Simulation summary

We ran PBEsol on In₂BiSbS₆ (Pmn2₁) and found that its speed of sound (longitudinal, polycrystalline) is 3.327 km s⁻¹, its polycrystalline shear wave velocity is 1.784 km s⁻¹ and its Debye temperature (elastic) is 207.3 K.
We ran PET-OMAD-S (machine-learned potential) on NaCu₃SSe (P3m1) and found that its stiffness matrix element C44 is 11.83 GPa, its isotropic Poisson ratio (VRH) is 0.274, its speed of sound (longitudinal, polycrystalline) is 2.832 km s⁻¹, its polycrystalline shear wave velocity is 1.579 km s⁻¹ and its Debye temperature (elastic) is 189.8 K.
When CaAl2Te4 (Cccm) is calculated with r²SCAN (remark: without LO-TO splitting), the ω_max(Γ) is 362 1/cm.
We ran PBEsol on Ba₄SiGeS₄Se₄ (Pm) (-0.75% uniaxial strain along [010]) and found that its cell volume per atom is 27.8 A^3/atom.